Task: estimate the r2SCAN+rVV10 result for tetragonal (P42/nmc) Hf0.5Zr0.5O2 with Te on 3.12% of the cation sites (stress-free, one quasi-random Zr16Hf15TeO64 cell).
Answer: cell volume normalised by the number of cation sites 33.53 Å^3

Task: estimate the r2SCAN+rVV10 result for one Li atom on free-standing monolayer 1H-WS2 with a vacancy of one W and all its six S neighbours (where it lands).
Answer: Bader charge of Li 0.88 e, Hirshfeld spin population of Li, N↑ − N↓ 0.09 Bohr magnetons, total spin moment M_tot 5 Bohr magnetons and shortest Li–W interatomic distance 3.15 angstrom